Q: What does r2SCAN meta-GGA give for RbBaPS4 (space group Pnma)?
A: The bulk modulus is 20 GPa.

Task: estimate the r2SCAN meta-GGA result for Zn8CrTi7N16 (space group P1).
Answer: formation energy -1.0 eV/atom

Task: estimate the QSGW result for wurtsalt ZnZrN2.
Answer: least direct gap by QSGW 4.40 eV

Q: What does r2SCAN meta-GGA give for Ti2Cr3Si (space group P63/mmc)?
A: The bulk modulus is 200 GPa.

Q: What does RPBE give for the (131) surface of FePd5 (space group Cmmm) (slab: large)?
A: The adsorption energy of H by RPBE is -0.35 eV, the adsorption energy of S by RPBE is -1.26 eV and the adsorption energy of H less that of S by RPBE is 0.91 eV.

Q: What does r2SCAN meta-GGA give for La3MgAlS7 (space group P6_3)?
A: The volume is 23 Å³/atom.

Q: What does r2SCAN meta-GGA give for Si in an interstitial position (Si_i) in Y4CoGa12 (space group Im-3m) (remark: with the framework broken)?
A: The binding energy of one added Si atom is -1.45 eV.

Q: What does r2SCAN meta-GGA give for the (0001) surface of Mg5Zn6 (space group P3m1)?
A: The surface energy is 0.7 J/m2.